## amorphous In-Ga oxide (In:Ga = 2:1), O atom (of those within 4 Å) whose 1s level changes most at an O vacancy (charge 0)
r²SCAN ΔSCF results
remark: not checked against measurements; a learned potential made the glass; some sites may ionize in a larger cell; some sites include a lasting rearrangement of the glass
average O 1s binding energy shift of 6 sites with respect to the O average in the defect-free film: 0.07 eV
Eb(O 1s, lowest of 6 sites) − Eb(O 1s, defect-free film mean): -0.62 eV
XPS binding-energy shift of O 1s from the oxygen average in the defect-free film (highest value among 6 sites): 0.87 eV
dispersion (1 s.d.) of oxygen 1s core-level shifts among 6 sites: 0.56 eV

## O-covered Ir(111) (0.25 ML, fcc sites, 2×2), O atom (bonded to Ru) of intact adsorbed RuO4, θ = 0.98 nm⁻²
RPBE ΔSCF on r²SCAN+rVV10 geometries results
remark: not checked against measurements; a bond of the surface opens
O 1s XPS chemical shift referenced to O bonded to Ru in the free RuO₄ molecule after addition of the adsorbate-free surface's work function: -4.31 eV

## α-cristobalite SiO2(101) with 4.9 single silanols per nm², O atom (in Cl2MoO; bonded to Mo) of the adsorbed product of the step O-MoOCl3* + H → O-MoOCl2* + HCl (earlier: MoOCl4 binds at O-H and loses Cl as HCl), coverage 0.61 per nm²
HSE06 ΔSCF on r²SCAN+rVV10 geometries results
remark: not checked against measurements; the product may have lower forms
O 1s binding energy shift relative to O bonded to Mo in gas-phase MoOCl₄: -1.78 eV

## Al₂O₃ film on the Al₀.₂₅Ga₀.₇₅N(0001) substrate, O atom (bonded to 4 Al at 1.86 to 2.25 Å; 3.2 Å into the amorphous Al2O3 from the interface at the N face (000-1) of Al0.25Ga0.75N) in a stack
HSE06 ΔSCF results
remark: atoms' shifts narrowly missed their lab check; one small model of the interface; the glass has partly ordered
EB − ⟨EB⟩ for O 1s (average taken inside the amorphous Al₂O₃): 0.34 eV

## amorphous HfO2 on amorphous Al2O3, O atom (bonded to 4 Hf at 2.11 to 2.60 Å; 5.7 Å into the amorphous HfO2 from the interface) in a stack
PBEsol ΔSCF on HSE06 geometries results
remark: atoms' shifts narrowly missed their lab check; one small model of the interface
EB − ⟨EB⟩ for O 1s (average taken inside the amorphous HfO₂): 0.05 eV
O 1s BE shift due to initial-state effects, relative to the average BE inside the a-HfO₂ layer: 0.11 eV
final-state part of the O 1s CLS (vs. a-HfO₂ interior mean): -0.06 eV

## amorphous In-Zn-O with In:Zn = 1:3, O atom (neighbours Zn at 1.86 Å (which has 4 O), Zn at 1.91 Å (4 O), Zn at 1.98 Å (4 O); 3.08 Å from the defect) at an O vacancy holding one H (charge +1; as H on metal; the missing O was bonded to 1 In and 3 Zn; nearest metals Zn at 1.9 Å, In at 2.1 Å, Zn at 2.3 Å, Zn at 2.8 Å and Zn at 3.2 Å)
r²SCAN ΔSCF results
remark: not checked against measurements; a learned potential made the glass; without the cell's charged background, about 0.2 eV higher per unit of positive charge
O 1s BE shift vs. mean O BE of the defect-free film: -0.46 eV

## bare (100)-oriented silicon surface with asymmetric dimers in a primitive (2×2) pattern, O atom (bonded to C, and to Si of the surface) of intact adsorbed acetone, θ = 0.85 nm⁻²
PBEsol ΔSCF on r²SCAN+rVV10 geometries results
remark: not checked against measurements
core-level O 1s binding-energy shift (relative to O bonded to C in gaseous acetone): -1.86 eV

## monoclinic zirconia (P2₁/c), carbon-on-oxygen substitution (C(O)), charge -2, on the O site with 4 Zr at 2.15 to 2.27 Å, atom: O with 3 Zr at 2.01 to 2.19 Å, 2.6 Å from the defect
HSE06 ΔSCF on r²SCAN geometries results
remark: such values missed their lab check
O 1s BE shift referenced to the same crystallographic site in the pristine host: -0.68 eV
O 1s binding energy minus its site-averaged value in the defect-free lattice: -0.93 eV

## melt-quenched amorphous InGaZnO₄ (quench rate 270 K/ps), O atom (neighbours Ga at 1.84 Å (which has 4 O), Zn at 1.94 Å (4 O), Zn at 1.97 Å (4 O), In at 2.52 Å (6 O)), defect-free, melt-quenched sample 5
r²SCAN ΔSCF results
remark: not checked against measurements; a learned potential made the glass
O 1s BE shift vs. mean O BE of the defect-free film: 0.48 eV

## amorphous Ga-Zn oxide (Ga:Zn = 2:1), O atom (neighbours Ga at 1.84 Å (which has 4 O), Ga at 1.86 Å (4 O), Zn at 1.91 Å (4 O)), defect-free, quenched sample 1
HSE06 ΔSCF on r²SCAN geometries results
remark: not checked against measurements; a learned potential made the glass
O 1s BE shift vs. mean O BE of the defect-free film: 0.31 eV

## amorphous SiO₂ capped with amorphous HfO₂, O atom (bonded to 1 Si at 1.62 Å and 2 Hf at 2.13 to 2.32 Å; 2.4 Å from the defect's centre; 1.0 Å into the amorphous HfO2 from the interface) at an O vacancy (charge 0; 2.7 Å into the amorphous HfO2 from the interface) in a stack
r²SCAN ΔSCF on HSE06 geometries results
remark: atoms' shifts narrowly missed their lab check; one small model of the interface
O 1s CLS vs. the same atom with the defect absent: -0.06 eV

## amorphous mixed oxide of indium, gallium and zinc in the atomic proportions 3:1:1, O atom (neighbours Ga at 1.86 Å (which has 4 O), In at 2.14 Å (6 O), In at 2.19 Å (6 O), In at 2.39 Å (4 O); 3.27 Å from the defect) at an O vacancy holding one H (charge -1; as H on metal; the missing O was bonded to 2 In and 2 Zn; nearest metals Zn at 2.0 Å, In at 2.3 Å, In at 2.4 Å, Ga at 2.5 Å and Zn at 2.6 Å)
r²SCAN ΔSCF results
remark: not checked against measurements; a learned potential made the glass; it may ionize in a larger cell; metals trap two of the electrons, and in HSE06 such forms are almost never as stable as charge +1; without the cell's charged background, about 0.2 eV higher per unit of positive charge
O 1s BE shift vs. mean O BE of the defect-free film: 0.32 eV

## amorphous In-Ga-Zn oxide (In:Ga:Zn = 3:1:2), O atom (neighbours Zn at 1.98 Å (which has 4 O), In at 2.13 Å (6 O), In at 2.19 Å (6 O), In at 2.23 Å (5 O)), defect-free, quenched sample 2
HSE06 ΔSCF on r²SCAN geometries results
remark: not checked against measurements; a learned potential made the glass
O 1s BE shift vs. mean O BE of the defect-free film: -0.52 eV

## clean, distorted cubic TaN(100) surface, O atom (bonded to C, and to Ta of the surface; accepting an H bond from O) of intact adsorbed acetylacetone (enol), θ = 0.65 nm⁻²
PBEsol ΔSCF on r²SCAN+rVV10 geometries results
remark: not checked against measurements; the thin slab distorts; the surface is metastable, as it has a lower form; the slab is probably too thin, so it may be 0.4 eV off; at best metastable, as a reacted form is lower
core-level O 1s binding-energy shift (relative to O bonded to C in gaseous Hacac, after adding the adsorbate-free surface's work function): -2.00 eV

## ordered Hf₀.₅Zr₀.₅O₂ (Pc), tungsten-on-hafnium substitution complexed with an oxygen self-interstitial (W(Hf)–Oᵢ), polar orthorhombic phase, Hf and Zr in alternate (001) planes, charge +2, on the O site with 2 Zr at 2.04 to 2.16 Å and 1 Hf at 2.13 Å, atom: O with 1 O at 1.44 Å, 2 Zr at 2.11 to 2.15 Å and 1 Hf at 2.70 Å, part of the defect
HSE06 ΔSCF on r²SCAN geometries results
remark: such values missed their lab check
O 1s binding energy minus its site-averaged value in the defect-free lattice: 2.74 eV

## amorphous mixed oxide of indium, gallium and zinc in the atomic proportions 1:3:2, O atom (neighbours Ga at 1.92 Å (which has 4 O), Ga at 1.99 Å (4 O), Ga at 2.07 Å (5 O), Zn at 2.16 Å (4 O)), defect-free, melt-quenched sample 5
LAK ΔSCF on r²SCAN geometries results
remark: not checked against measurements; a learned potential made the glass
O 1s BE shift vs. mean O BE of the defect-free film: 0.69 eV

## TiN(001)/a-HfO₂/TiN(001) MIM structure with 5.2 added oxygen atoms per nm², O atom (bonded to 1 B at 1.42 Å, 1 Ti at 2.06 Å and 1 Hf at 2.12 Å; bonded to the added B; 1.9 Å into the amorphous HfO2 from the electrode's outer plane) at interstitial B (2.4 Å into the amorphous HfO2 from the electrode's outer plane) in a stack
PBEsol ΔSCF on r²SCAN geometries results
remark: atoms' shifts narrowly missed their lab check; one small model of the interface; the stack has a lower, rebuilt form; includes a wider rearrangement of the stack
O 1s CLS vs. the same atom with the defect absent: 1.51 eV
O 1s chemical shift due to initial-state effects, relative to the same atom in the defect-free system: 0.75 eV
final-state contribution to the O 1s core-level shift relative to the same atom without the defect: 0.76 eV

## clean GaAs(110) slab, O atom (bonded to H and C, and to Ga of the surface) of intact adsorbed EtOH, θ = 0.74 nm⁻²
PBEsol ΔSCF on r²SCAN+rVV10 geometries results
remark: not checked against measurements
core-level O 1s binding-energy shift (relative to O bonded to H and C in gaseous EtOH): -0.47 eV

## amorphous In-Ga-Zn oxide (In:Ga:Zn = 1:4:1), O atom (neighbours Ga at 1.87 Å (which has 4 O), Ga at 2.04 Å (6 O), In at 2.08 Å (5 O)), defect-free, quenched sample 2
r²SCAN ΔSCF results
remark: not checked against measurements; a learned potential made the glass
O 1s BE shift vs. mean O BE of the defect-free film: -0.19 eV

## adsorbate-free Mo (110) facet, O atom (in ClMoO; bonded to Mo, and to 3 Mo of the surface) of reacted MoOCl4 (split into ClMoO (on Mo) and 3 × Cl (on Mo)), θ = 0.89 nm⁻²
PBEsol ΔSCF on r²SCAN+rVV10 geometries results
remark: not checked against measurements; other products may be lower
O 1s XPS chemical shift referenced to O bonded to Mo in the free MoOCl₄ molecule after addition of the adsorbate-free surface's work function: -3.28 eV

## amorphous mixed oxide of indium, gallium and zinc in the atomic proportions 2:1:2, O atom (neighbours In at 2.05 Å (which has 5 O), In at 2.08 Å (5 O), In at 2.15 Å (6 O)), defect-free, melt-quenched sample 3
r²SCAN ΔSCF results
remark: not checked against measurements; a learned potential made the glass
O 1s BE shift vs. mean O BE of the defect-free film: -0.33 eV

## Al₂O₃ film on the GaN(0001) substrate, O atom (bonded to 3 Al at 1.76 to 1.87 Å; 1.9 Å from the defect's centre; 3.9 Å into the amorphous Al2O3 from the interface at the Ga face (0001) of GaN) at an O vacancy (charge 0; 2.7 Å into the amorphous Al2O3 from the interface at the Ga face (0001) of GaN) in a stack
HSE06 ΔSCF results
remark: atoms' shifts narrowly missed their lab check; one small model of the interface; the glass has partly ordered
core-level shift (CLS) of O 1s from its mean binding energy inside the pristine (defect-free) amorphous Al₂O₃: 0.08 eV

## rutile SnO2 (P42/mnm), As on Sn's site, charge +1, atom: O with 1 As at 1.88 Å and 2 Sn at 2.13 to 2.15 Å, 1.9 Å from the defect
HSE06 ΔSCF on r²SCAN geometries results
remark: such values missed their lab check
O 1s core-level binding energy shift from the defect-free crystal: 0.73 eV

## HfO2/SiO2 on Si0.75Ge0.25(001) strained to Si, O atom (bonded to 3 Hf at 1.97 to 2.27 Å; 3.6 Å into the amorphous HfO2 from the SiO2/HfO2 interface nearest the channel's lower face) in a stack
r²SCAN ΔSCF on HSE06 geometries results
remark: atoms' shifts narrowly missed their lab check; one small model of the interface; the alloy is an ordered stand-in; a final state kept from drawing electrons into an empty level; includes this model's interface dipole
O 1s photoelectron peak shift in binding energy, zeroed at the mean line within the amorphous SiO₂ film on the channel's upper side: -1.37 eV

## amorphous mixed oxide of indium, gallium and zinc in the atomic proportions 2:1:3, O atom (of a hydroxyl; neighbours Zn at 2.01 Å (which has 4 O), Zn at 2.02 Å (4 O), Zn at 2.04 Å (4 O); H at 0.979 Å; 0.98 Å from the defect) at interstitial H (charge +1; as a hydroxyl; nearest metals Zn at 2.5 Å, Zn at 2.5 Å, In at 2.7 Å, Zn at 2.7 Å and In at 3.0 Å)
LAK ΔSCF on r²SCAN geometries results
remark: a learned potential made the glass; without the cell's charged background, about 0.2 eV higher per unit of positive charge
O 1s BE shift vs. mean O BE of the defect-free film: 2.39 eV

## SiO2 on Si(001) (model 3), O atom (bonded to 2 Si at 1.63 to 1.66 Å with an angle of 145°; 2.5 Å from the defect's centre; 0.1 Å into the Si from the interface) at a regular Si-Si bond with added S (charge 0; 1.5 Å into the Si from the interface) in a stack
r²SCAN ΔSCF on HSE06 geometries results
remark: atoms' shifts narrowly missed their lab check; one small model of the interface; includes this model's interface dipole
core-level shift (CLS) of O 1s from its mean binding energy inside the pristine (defect-free) amorphous SiO₂: -0.86 eV

## cubic Y2O3 (Ia-3), Ge on Y's site, charge +1, on the Y site with 6 O at 2.25 to 2.33 Å, atom: O with 3 Y at 2.16 to 2.18 Å and 1 Ge at 2.79 Å, 2.8 Å from the defect
r²SCAN ΔSCF results
remark: such values missed their lab check
O 1s core-level binding energy shift from the defect-free crystal: -0.24 eV
initial-state contribution to the O 1s core-level shift relative to the perfect crystal: -0.20 eV
final-state relaxation contribution to the O 1s BE shift from the perfect-lattice value: -0.04 eV

## amorphous mixed oxide of indium, gallium and zinc in the atomic proportions 5:1:6, O atom (neighbours In at 2.12 Å (which has 4 O), In at 2.19 Å (5 O), In at 2.26 Å (4 O), In at 2.46 Å (5 O); 2.33 Å from the defect) at an O vacancy (charge 0; the missing O was bonded to 4 In; nearest metals In at 1.5 Å, In at 2.1 Å, In at 2.2 Å, In at 2.6 Å and Zn at 3.7 Å)
HSE06 ΔSCF on r²SCAN geometries results
remark: not checked against measurements; a learned potential made the glass
O 1s BE shift vs. mean O BE of the defect-free film: 0.37 eV

## HfO₂/nitrided-SiO₂ gate stack on Si(001), O atom (bonded to 2 Si at 1.62 to 1.63 Å with an angle of 123°; 2.1 Å into the amorphous SiO2 from the Si/SiO2 interface at the channel's upper face) in a stack
HSE06 ΔSCF results
remark: atoms' shifts narrowly missed their lab check; one small model of the interface
O 1s photoelectron peak shift in binding energy, zeroed at the mean line within the amorphous SiO₂ film on the channel's upper side: -0.26 eV

## amorphous In₂O₃, O atom (neighbours In at 2.05 Å (which has 4 O), In at 2.12 Å (6 O), In at 2.20 Å (5 O); 2.12 Å from the defect) at an O vacancy (charge +2; the missing O was bonded to 4 In; nearest metals In at 2.2 Å, In at 2.5 Å, In at 2.9 Å, In at 3.0 Å and In at 3.6 Å)
r²SCAN ΔSCF results
remark: not checked against measurements; a learned potential made the glass; without the cell's charged background, about 0.2 eV higher per unit of positive charge
O 1s BE shift vs. mean O BE of the defect-free film: 0.56 eV

## amorphous ZrO2 on amorphous Al2O3, O atom (bonded to 2 Al at 1.75 to 1.81 Å and 1 Zr at 2.11 Å; 2.2 Å from the defect's centre; 1.2 Å into the amorphous Al2O3 from the interface) at interstitial H (charge -1; 0.1 Å into the amorphous Al2O3 from the interface) in a stack
HSE06 ΔSCF results
remark: atoms' shifts narrowly missed their lab check; one small model of the interface
O 1s CLS vs. the same atom with the defect absent: -0.72 eV

## amorphous InGaZnO₄ capped with amorphous Al₂O₃, O atom (bonded to 1 Ga at 1.85 Å and 2 Zn at 1.90 to 1.95 Å; 4.6 Å from the defect's centre; 1.7 Å into the amorphous InGaZnO4 from the interface) at an O vacancy with added N (charge -1; 2.5 Å into the amorphous InGaZnO4 from the interface) in a stack
HSE06 ΔSCF results
remark: atoms' shifts narrowly missed their lab check; one small model of the interface; includes a wider rearrangement of the stack
core-level shift (CLS) of O 1s from its mean binding energy inside the pristine (defect-free) amorphous InGaZnO₄: -0.73 eV